With HSE06 hybrid DFT, we obtain for Cd_C in 4H-SiC (2b site, CN = 4 (Si), d_avg = 1.88 Å) a r_min(Cd–Si), charge state q = -2 of 2.23 Å and a cadmium displacement from the lattice site in the -2 charge state of 0.01 Å. Calculations on the metal atom (of those within 4 Å) whose 1s level changes most at an O vacancy (charge +2) in amorphous mixed oxide of indium, gallium and zinc in the atomic proportions 2:3:1 with LAK ΔSCF on r²SCAN geometries (remark: not checked against measurements; a learned potential made the glass; without the cell's charged background, about 0.2 eV higher per unit of positive charge; some sites include a lasting rearrangement of the glass) yield a ΔEB(Ga 2p) relative to the Ga average in the defect-free film (mean of 6 sites where the atom is Ga) of 0.29 eV, a lower end of the range of Ga 2p binding-energy shifts ΔEb at 6 Ga sites (zero at the Ga mean of the film without defects) of -0.36 eV and a highest Ga 2p core-level shift among 6 Ga sites, relative to the mean Ga 2p binding energy of the defect-free film of 0.67 eV. With RPBE-D3//r²SCAN+rVV10, we obtain for SiH3(NMe2) adsorbed on bare α-MoO3(010) (coverage 0.77 per nm², reacted: its Si on 2 O, rearranged, and in the adsorbate 1 Si-H bond opened and 1 N-H bond formed) (remark: not checked against measurements; electrons probably enter the slab's conduction band, so it's sensitive to the cell and method; other products may be lower) a reactive adsorption energy relative to the gas-phase molecule (negative = exothermic) of -2.25 eV. Calculations on SiCl₄ adsorbed on α-cristobalite SiO₂(101) with 4.9 OCH₃ per nm² (coverage 0.61 per nm², reacted: split into SiCl3 (on O) and CH3Cl (with CH3 from the surface, unbound), 1 Si-Cl bond opened) with RPBE-D3//r²SCAN+rVV10 (remark: not checked against measurements; other products may be lower) yield a reactive adsorption energy relative to the gas-phase molecule (negative = exothermic) of -1.09 eV. Calculations on Mnᵢ in titanium carbide TiC (Fm-3m, #225) with PBEsol on r²SCAN geometries yield an atomic magnetic moment of manganese of 0.75 μ_B. With rev-vdW-DF2, we obtain for epitaxial Ag strained to the in-plane lattice of Zn(0001) (remark: the same calculation in r2SCAN+rVV10 missed its lab check on wetting) an energy cost per film atom of growing monolayer 1 from strain-free bulk metal (negative when wetting is favoured) of 0.40 eV, a layer-resolved formation energy per atom, ML 2, relative to unstrained bulk metal of 0.34 eV, a layer-resolved formation energy per atom, ML 3, relative to unstrained bulk metal of 0.28 eV, a Δγ for the first monolayer, bulk-metal reference of 1.08 J/m^2, an Eb(1 ML) = (E_slab + N E_atom − EML/slab)/N of 2.36 eV and an energy cost per atom of placing the first monolayer in the second layer, with the substrate's top layer above it of -0.13 eV. Calculations on the Cl⁻ + Mn(CO)⁺ ion-pair channel of gas-phase MnCl(CO) under electron impact with B2GP-PLYP-D3(BJ)//ωB97X-D3(BJ) (remark: not checked against measurements; spin-contaminated) yield a thermodynamic threshold (T = 0 K) of 7.03 eV. With r²SCAN+rVV10, we obtain for a free-standing (101) film of 4 cation layers cut from anatase (I41/amd) TiO2 (2×1 cell, with 4 HF taken up on each face per 39 Å² cell) (remark: not checked against measurements; some molecules are loosely bound and turn easily; sensitive to the arrangement of H) a layer-resolved ECoN, cation layer 1 from the higher-E_vac surface of 5.8, a layer-resolved ECoN, cation layer 2 from the higher-E_vac surface of 5.9, a layer-resolved ECoN, cation layer 3 from the higher-E_vac surface of 6.0 and a layer-resolved ECoN, cation layer 4 from the higher-E_vac surface of 5.8. Calculations on V_In–Hᵢ in CuAu-type InGaAs₂ (ordered model with indium and gallium on alternate (001) planes (actual alloy mostly disordered), defect charge -2) with r2SCAN meta-GGA (remark: such values missed their lab check, which had only other elements; one k-point can split like atoms by about 0.3 eV) yield an initial-state Ga 2p core-level binding-energy shift relative to the perfect crystal, averaged over 2 atoms 4.6 Å from the defect center of -0.56 eV. With r²SCAN+rVV10 with HSE06 band edges, we obtain for Oᵢ in zinc-blende GaSb (F-43m, #216) (dopant-favourable growth limit, μ_O − μ_O(elemental) = -3.3 eV) (remark: an unsure finite-size correction; a lower state may be missing; not checked against measurements) a ΔEf(q = 0) with the Fermi energy at the VBM of 2.07 eV, a ΔEf(q = -2) with the Fermi energy at the VBM of 4.21 eV and a formation energy with the Fermi level at midgap of 2.07 eV. With LAK on r²SCAN geometries, we obtain for an O atom (bonded to 2 In and 1 Zn; 3.19 Å from the defect) at interstitial H (charge +1; as a hydroxyl; nearest metals Zn at 2.5 Å, Zn at 2.6 Å, In at 2.8 Å, Zn at 2.9 Å and Zn at 3.0 Å) in amorphous mixed oxide of indium, gallium and zinc in the atomic proportions 2:1:2 (remark: such values missed their lab check; a learned potential made the glass) a C_Q(¹⁷O) of 5.54 MHz. Calculations on a (001)-oriented ferroelectric BaTiO₃ film (P4mm) sandwiched between short-circuited TiN(001) electrodes (17 cation planes thick, ending in BaO, rock-salt TiN strained to fit the film, abrupt single-domain model) with r²SCAN+rVV10 (remark: not checked against measurements; the electrode is strained by up to 6.1%; carriers spilled into the film in r2SCAN+rVV10, so barriers and fields reflect a pinned band edge, not the interface) yield a normal component of the electric field within the film (negative if directed against the polarisation) of 1.4 MV/cm. With r²SCAN on r²SCAN+rVV10 geometries, we obtain for one Ne atom in non-crystalline Nb₂O₅ (bottleneck of one cell, ring = 6 Nb + 6 O, d(bottleneck center–nearest atom) = 2.04 Å in the unperturbed host, guest–host d_min = 2.56 Å for Ne···O) (remark: not checked against measurements; a learned potential made the glass; bonds of the glass change) an Ea for permeation (highest transition state on the easiest route through the glass vs. the free gas) of 0.30 eV and an ETS − E_min for diffusion (TS: highest point of the easiest path through the glass, min: lowest-energy site) of 0.35 eV. Calculations on the gas-phase protolysis MoCl4 + HCOOH → Mo(HCOO)Cl3 + HCl with ωB97X-D3(BJ) yield a reaction entropy ΔSr (298 K, 1 bar) of -16.5 J/(mol K) and a ZPE contribution to the enthalpy of reaction of -10.5 kJ/mol. With HSE06 (relaxed in HSE06), we obtain for F on O's site in amorphous In-Ga-Zn oxide (In:Ga:Zn = 10:1:1) (at an O site originally bonded to Zn at 2.03 Å, In at 2.13 Å, In at 2.16 Å, In at 2.37 Å) (remark: a learned potential made the glass; not checked against measurements; one site in one model) an O vacancy filling energy relative to ½F₂ (q = 0 empty, q = +1 filled, EF at the CBM, negative if exothermic) of -4.22 eV and an O vacancy filling energy relative to ½F₂ (q = +2 empty, q = +1 filled, EF at the CBM, negative if exothermic) of -3.76 eV. With r²SCAN-D4/SMD//B3LYP-D4, we obtain for the cleavage of the Hf-O bond in Hf(OH)₃-OSi(OH)₃ (a model cluster for Hf silicate) by aqueous HF (3 additional explicit water molecules, 1 M etchant, pathway in which the metal first binds the incoming group) (remark: this method missed its lab check; the change with temperature is unreliable; the metal has fewer neighbors than in many solids, so may react far more easily than its film; the metal may hold too few waters; ωB97M-V's barriers on metals are below measured ones; forms with a further bridge, which can be much lower, were left out) a log10 of the Eyring rate constant per bond (s⁻¹) at 80 °C and 1 M etchant of 4.4. With rev-vdW-DF2, we obtain for the reaction Ta((CH3)3CNH2)N* → TaN* + (CH3)3CNH2* on N-terminated ε-TaN(10-11) a Ta-N bond length in the transition state (breaking bond) of 3.09 Å, a magnitude of the imaginary frequency at the transition state in the rigid-slab approximation of 243 cm^-1, a Bader charge on the adsorbate in the transition state (net) of 0.29 e and a zero-point energy contribution to the forward activation barrier of -0.05 eV. Calculations on CH₂CH adspecies on the Si termination of tetragonal WSi₂(112) with rev-vdW-DF2 (remark: this method missed its lab check) yield a formation energy with CH₄(g) and H₂(g) as reference states of 1.65 eV. With detailed balance with unit sticking on r²SCAN+rVV10//rev-vdW-DF2, we obtain for Al(C₂H₅)Cl₂ on Al-terminated RuAl(100) (remark: the same calculation in rev-vdW-DF2 missed its lab check on binding energies) a log10(k_des/s⁻¹) at 200 °C of -6.6, a log10(k_des/s⁻¹) at 300 °C of -2.3 and a log10(k_des/s⁻¹) at 400 °C of 0.6. With HSE06-D3(BJ)//r²SCAN+rVV10, we obtain for a neutral Sn atom on Ga's site in clean GaN(10-10) surface (in-plane supercell area 1.32 nm²) (remark: r2SCAN+rVV10 missed its lab check; the reference has a trapped carrier, so it depends on that one's depth) an E(top layer) − E(layer 6) of -1.78 eV, a segregation energy from the sixth atomic layer to the second atomic layer, negative if favourable of -0.85 eV, an energy change on moving the atom from the sixth layer to the third layer of -0.33 eV and a ΔE_seg (L6 → L4), <0 favourable of -0.29 eV. Calculations on an O atom (bonded to 3 Ga; 3.87 Å from the defect) (the lower in shift of 2 such) at an O vacancy holding two H (charge +2; as one H on metal and a hydroxyl; the missing O was bonded to 3 Ga; nearest metals Ga at 1.8 Å, Ga at 1.9 Å, Ga at 2.2 Å, Ga at 3.4 Å and Ga at 3.7 Å) in amorphous Ga-Zn mixed oxide with a molar Ga-to-Zn ratio of 5:1 with r2SCAN meta-GGA (remark: not checked against measurements; a learned potential made the glass; without the cell's charged background, about 0.2 eV higher per unit of positive charge; with the core hole its sign may differ) yield an O 1s binding energy shift in the initial-state approximation, relative to the O mean in the pristine film of -0.33 eV and a ΔEB(O 1s, initial state) with respect to the same site in the defect-free cell of 0.24 eV. Calculations on the bond-breaking step that turns adsorbed CH₃CCHCCH₃ into adsorbed CH₃CCHCCH₂ plus hydrogen adatom on Al/Ni-terminated NiAl(110) with rev-vdW-DF2 (remark: not checked against measurements) yield an energy of reaction with all species adsorbed separately of -0.12 eV. With HSE06 hybrid DFT, we obtain for Nb4NiSi (P4/mcc) (r2SCAN structure) a ballistic conductance per unit area across the (001) plane of 0.473 ×10¹⁵ S/m², a ballistic conductance per unit area across the (100) plane of 0.313 ×10¹⁵ S/m², a ballistic conductance per unit area across the (110) plane of 0.321 ×10¹⁵ S/m², a ballistic conductance per unit area across the (101) plane of 0.418 ×10¹⁵ S/m² and a ballistic conductance per unit area across the (111) plane of 0.393 ×10¹⁵ S/m². Calculations on the reaction Al(N(CH3)2)(C2H5)2* → Al(N(CH3)2)(C2H5)* + C2H5* on Al/Sc-terminated Al3Sc(111) with rev-vdW-DF2 (remark: this method missed its lab check) yield a barrier height from the adsorbed reactant to the transition state of 0.50 eV and a transition-state energy referenced to the vapour-phase reactant of -1.36 eV. With scalar-relativistic r²SCAN, we obtain for the Ar–Mn pair (neutral atoms, isolated) (lowest-energy electronic solution found, classical scattering integral over the repulsive part of the pair potential, Ar impact on Mn at rest, energy as E_lab) (remark: not checked against measurements) a nuclear stopping cross-section Sn(E) at E = 173 eV of 270 eV Å², a nuclear stopping cross-section Sn(E) at E = 518 eV of 466 eV Å², a nuclear stopping cross-section Sn(E) at E = 1727 eV of 796 eV Å² and a nuclear stopping cross-section Sn(E) at E = 5181 eV of 1120 eV Å². With r²SCAN+rVV10, we obtain for BaSnO₃ in its perovskite form (I4/mcm phase, (001) film, biaxial strain of -2%) (remark: not checked against measurements) an oxygen character of the valence-band-edge states of 0.99, a fractional contribution of tin to the conduction band edge of 0.68 and a fractional contribution of oxygen to the conduction band edge of 0.32. Calculations on one H2 molecule in amorphous hydrogenated silicon carbonitride (a-SiCN:H) containing 39 at.% hydrogen (Si₃₆N₂₂C₂₈H₅₄ model) with transition-state theory on r²SCAN on r²SCAN+rVV10 geometries (remark: not checked against measurements; the glass is a bond-switching model; uncertain by an order of magnitude or more; a real film may be far more permeable; in some cells what the saddle joins is unconfirmed, or the top is approximate, as no saddle converged) yield a 5-cell median of log₁₀ permeability at 25 °C in the dilute limit, with permeability in mol·m/(m²·s·Pa) of -17.6, a 5-cell median of log₁₀ permeability at 200 °C in the dilute limit, with permeability in mol·m/(m²·s·Pa) of -15.7 and a 5-cell median of log₁₀ permeability at 400 °C in the dilute limit, with permeability in mol·m/(m²·s·Pa) of -14.8. With r²SCAN+rVV10, we obtain for the reaction CoCp2 → Co(C5H5)* + C5H5* (CoCp2 = bis(cyclopentadienyl)cobalt) at a full inhibitor layer of aniline (bound by aniline → C6H6N* + ½ H2; 5.4 per nm²), less one molecule per cell, on clean (111) facet of Cu (in-plane cell area 1.48 nm²) (remark: not checked against measurements; a surface atom is drawn up, over an unknown barrier; from a constrained structure, not a true saddle) an ETS relative to the separated reactants of 3.10 eV, an energy barrier with respect to the adsorbed state of 3.85 eV and a change in transition-state energy due to the inhibitor (inhibited − uninhibited, most favorable site on each) of 2.95 eV. With r2SCAN meta-GGA, we obtain for interstitial H in MoSi2 (I4/mmm) a relaxation volume in a 225-site supercell of 3.0 Å3, a d_min(defect–Si) of 1.80 Å and a QTAIM charge of the H defect atom of -0.62 e. With ωB97X-D3(BJ), we obtain for the gas-phase reaction WCl5 + cyclo[OSiH2OSiH2OSiH2] → W(OSiH2OSiH2OSiH2Cl)Cl4 (second reactant: a molecular model of a siloxane ring of three Si; surface modeled: silica) a length of the reacting W–Cl bond in the first reactant of 2.30 Å, a Mayer bond index for the W-Cl bond that reacts in the first reactant of 1.10, a Hirshfeld charge q_W in reactant 1 of 0.51 e, a d(Si–O) of the reacting bond in the second reactant of 1.64 Å, a second-reactant Mayer bond order for the Si–O bond that undergoes reaction of 1.11 and a second reactant's Hirshfeld charge on the reaction-site silicon atom of 0.51 e. With ωB97X-D3(BJ), we obtain for gaseous SnF4(SMe2)⁻ (doublet, anion of: (dimethyl sulfide)tetrafluorotin) a largest angle subtended at Sn by F and S of 173 deg. With r²SCAN+rVV10, we obtain for one CH4 molecule in amorphous SiO2 with one OH group to six Si (modelled as Si36O75H6) (at one cell's lowest site, centred 3.13 Å from the nearest atom of the undisturbed glass, closest contact H to O 2.43 Å, at rest) (remark: the glass is a bond-switching model) a harmonic wavenumber ν̃ of the 13th highest guest mode in a rigid glass matrix of 170 cm^-1, a harmonic wavenumber ν̃ of the 14th highest guest mode in a rigid glass matrix of 150 cm^-1 and a harmonic wavenumber ν̃ of the 15th highest guest mode in a rigid glass matrix of 80 cm^-1.